When InAlTe3 (P63/mmc) is calculated with PET-OMat-S (machine-learned potential), the wavenumber of the lowest-lying optical phonon at the Brillouin zone centre (negative if imaginary) is -80.87 cm⁻¹. We ran r²SCAN on wurtzite CdS (P63mc) (+3% biaxial strain in the (0001) plane) and found that its calculated lowest direct bandgap is 1.285 eV. In experiments on unstrained CdS (P63mc), the band gap is 2.42 eV (bulk). When zinc-blende GaP (F-43m) (-1% uniaxial strain along [110]) is calculated with LDA, the direction-averaged hole mass m_h (harmonic mean) is 0.226 mₑ, the E(ε) − E(0) is 0.896 meV/atom and the applied uniaxial stress (σ > 0 for tension) is -1.452 GPa. As measured, unstrained GaP (zincblende, F-43m) has a hole mass of 0.5 m_e (300 K). When SnSi3Ge4 (I-42m) (+2.4% shear strain between [001] and [110]) is calculated with PBEsol, the wavenumber of the lowest-lying optical phonon at the Brillouin zone centre (negative if imaginary) is 75.33 cm⁻¹. We ran PBE on Nb2TaZrN4 (No. 25) (-1.2% biaxial strain in the (001) plane) and found that its N(E) within ~0.2 eV of E_F is 0.312 states/eV per atom. When a free-standing 2D crystal of lanthanum tritelluride is calculated with PBEsol, the N(E) within ~0.2 eV of E_F is 0.223 states/eV per atom. We ran PBE+D3(BJ) on Sn4S7Te (P3m1) and found that its cell volume per atom is 23.5 A^3/atom. We ran SCAN on Y2SSe2 (No. 187) (+2% biaxial strain in the (0001) plane) and found that its cell volume per atom is 30.7 A^3/atom. We ran WC on lanthanum trifluoride (No. 62) (+1% uniaxial strain along [100]) and found that its calculated E_gap is 6.24 eV. Experiment gives unstrained LaF3 (P-3c1) a band gap of 10.0 eV (approximate value). When Cu4NbTi (No. 216) (+3% biaxial strain in the (001) plane, other dimensions held) is calculated with SevenNet-0 (machine-learned potential), the E(ε) − E(0) is 19.79 meV/atom and the average of the two in-plane principal stresses (tension taken as positive) is 7.426 GPa. When RuZrSi (No. 189) (+2% biaxial strain in the (11-20) plane) is calculated with PET-MAD-S 1.6 (machine-learned potential), the E(ε) − E(0) is 12.70 meV/atom and the average of the two in-plane principal stresses (tension taken as positive) is 6.183 GPa. When cadmium zirconate (No. 161) (+1.5% uniaxial strain along [1-100]) is calculated with HSE06@PBE, the calculated lowest direct bandgap is 4.109 eV. We ran PBEsol on indium zinc sulfide (No. 82) and found that its enthalpy of formation is -0.66 eV per atom. We ran PET-OMat-S (machine-learned potential) on ordered Cd0.25Zn0.75Se (No. 156) and found that its wavenumber of the lowest-lying optical phonon at the Brillouin zone centre (negative if imaginary) is 35.38 cm⁻¹. We ran SCAN on ZrOSe (No. 216) and found that its cell volume per atom is 17.6 A^3/atom. We ran revPBE on VMoTa2C4 (No. 166) (remark: doubtful: it includes the strain energy of another functional's geometry) and found that its enthalpy of formation is -0.42 eV per atom. When Sn2CuAg5 (No. 6) (+0.8% biaxial strain in the (001) plane) is calculated with r²SCAN, the longest Ag bond length in the first coordination shell is 3.064 Å and the strain component in the direction normal to (001) is -1.086 %. When Zr2GeO6 (No. 164) is calculated with PBE, the calculated lowest direct bandgap is 2.252 eV. We ran PBE+D3(BJ) on ordered GaTe0.5Se0.5 (No. 160) (-2.25% biaxial strain in the (0001) plane, other dimensions held) and found that its mean distance to the closest neighbouring atom is 2.493 Å, its shortest Se–neighbor distance in the first coordination shell is 2.501 Å and its longest Se bond length in the first coordination shell is 2.501 Å. We ran PBEsol on YBiAl2O6 (R32) (remark: doubtful: it includes the strain energy of another functional's geometry) and found that its enthalpy of formation is -2.84 eV per atom. When CsCl-type SiCo is calculated with PBEsol, the cell volume per atom is 10.4 A^3/atom. When Cu2PtCo (No. 65) (on the lattice of CoNiCu2) is calculated with LDA, the magnetic moment is 0.43 μB/atom. We ran LAK on NbTiCSi (No. 160) and found that its N(E) within ~0.2 eV of E_F is 0.564 states/eV per atom and its mean Fermi velocity ⟨v_F⟩ is 4.464 10⁵ m/s. When perovskite caesium calcium chloride (-1.5% biaxial strain in the (110) plane) is calculated with PBE, the calculated lowest direct bandgap is 5.561 eV. We ran PET-MAD-S 1.6 (machine-learned potential) on Ti2ZrHfO8 (No. 35) (+1% uniaxial strain along [100], other dimensions held) and found that its wavenumber of the lowest-lying optical phonon at the Brillouin zone centre (negative if imaginary) is -72.85 cm⁻¹. When Ru7Rh2Pt5 (P3m1) is calculated with r²SCAN, the calculated E_gap is 0.00 eV. We ran PBE on TiZrHf2O8 (No. 8) and found that its direction-averaged hole mass m_h (harmonic mean) is 2.970 mₑ. We ran AM05 on barium manganese arsenide (No. 139) (spins ferromagnetic) (remark: doubtful: it includes the strain energy of another functional's geometry) and found that its enthalpy of formation is -0.53 eV per atom. When a sheet of GeS2 (+0.8% biaxial strain in its plane) is calculated with PBEsol (remark: without LO-TO splitting), the top zone-centre optical mode is 459 cm⁻¹. When ScSbGe2Te2 (No. 99) is calculated with RPBE, the N(E) within ~0.2 eV of E_F is 0.477 states/eV per atom. When ordered Hf0.5Ti0.5Ge (No. 51) (+1.5% biaxial strain in the (001) plane, other dimensions held) is calculated with LDA (remark: doubtful: the cell may not be fully relaxed), the N(E) within ~0.2 eV of E_F is 0.483 states/eV per atom, the E(ε) − E(0) is 9.089 meV/atom and the average of the two in-plane principal stresses (tension taken as positive) is 5.093 GPa. When ordered Sc0.75In0.25N (No. 12) (at 4.5 GPa) is calculated with PBE, the wavenumber of the lowest-lying optical phonon at the Brillouin zone centre (negative if imaginary) is 135.5 cm⁻¹, the ⟨ε_∞⟩ is 9.611 and the n_avg (long-wavelength limit, mean over directions) is 3.100.